Simulation summary

Compound & System & Method & Remark & Result \\
\hline
a-SiC:H with 42 at.% H (modeled as Si$_{40}$C$_{44}$H$_{60}$) & reaction Si-C + H2 → Si-H + H-C of one molecule with one Si-C bond, at a representative 1.88 Å Si–C bond, with the attacked Si coordinated by 4 C, and the leaving C by 2 H and 2 Si at 107°, 108° and 111° to that bond & r²SCAN on r²SCAN+rVV10 geometries & not checked against measurements; the glass is a bond-switching model & energy of the molecule beside the bond before it reacts (relative to the free gas and the empty glass) -0.01 eV \\
bare monoclinic HfO2(-111) & band of the skeletal bend at Mo bonded to Cl and four O (mixed with the skeletal bend at Hf bonded to seven O; one mode per cell) at the reacting site after the step MoO2Cl2 → MoO2Cl* + Cl*, 1.3 nm² cell & PBEsol & not checked against measurements; the product may have lower forms; rough, from few k-points & infrared intensity (per cell, summed over both in-plane directions) 13 km/mol \\
gas-phase dissociative ionization e⁻ + GeH2(thf) → GeH2⁺ (as loosely held pieces) + THF + 2 e⁻ & thf: tetrahydrofuran & ωB97M-V//ωB97X-D3(BJ) & not checked against measurements & thermochemical threshold energy at 0 K 9.49 eV \\
IrCl(CO)$_3$/SiH$_4$ thermal ALD process for Ir on Ir(111) & doses: 10 Pa for 2 s then 100 Pa for 10 s, with 5 s purges & a mean-field microkinetic model on optB88-vdW//rev-vdW-DF2 (worse than guessing on published processes) & this model missed its lab check; the model has no sink for the precursor's carbon, so any that stays limits growth; some by-products' volatility is assumed; unlimited, CVD-like growth from an endless supply of gas & net Ir growth per cycle (200 °C) 49 atoms/nm²; net Ir growth per cycle (300 °C) 84 atoms/nm²; net Ir growth per cycle (400 °C) 2000 atoms/nm² \\
interstitial O in amorphous In-Ga-Zn oxide (In:Ga:Zn = 3:2:1) & at a site where it rests at charge 0 as a peroxide ion, with O bonded to Zn at 2.10 Å, In at 2.13 Å, In at 2.37 Å, and O bonded to Ga at 2.08 Å, In at 2.27 Å, In at 2.58 Å & HISS & a learned potential made the glass; not checked against measurements, and a related check on crystals missed; one site in one model & transition level below conduction band (0/-2) 1.21 eV; transition level above valence band (0/-2) 1.86 eV \\
aqueous [PtCl4(H2O)2] & octahedral, singlet & B3LYP-D4/C-PCM with no outer waters & - & shortest bond length from Pt to Cl 2.296 Å; longest bond length from Pt to Cl 2.353 Å; bond length from Pt to water 2.118 Å \\
the gas-phase dissociation PtO(OH) → Pt(OH) + O & - & ωB97M-V//ωB97X-D3(BJ) & not checked against measurements & bond dissociation energy at 0 K 4.11 eV \\
bare Pnma-NiSi(010) (shortest cell edge along b) & surface Si atom (bonded to 4 Ni and Si, and to N of the adsorbate; level with the adsorbate-free surface's top heavy atom) beside intact adsorbed HNEtMe, surface coverage 0.89 nm⁻² & r²SCAN+rVV10 & the thin slab distorts; the surface is metastable, as it has a lower form & shortest bond length Si-Ni 2.24 Å; longest bond length Si-Ni 2.41 Å; bond length Si-Si 2.47 Å; bond length Si-N (to the adsorbate) 1.95 Å \\